Simulation summary

compound  theory  density ρ [g/cm^3]  mean nearest-neighbour (NN) spacing [Å]  unit-cell parameter a [Å]  average nearest-neighbor distance at the 6-coordinate Sb site [Å]  expt.
pyrochlore Cd2Sb2O7  PBEsol  7.002  2.051  10.33  1.982  a = 10.18 Å (cubic, romeite type)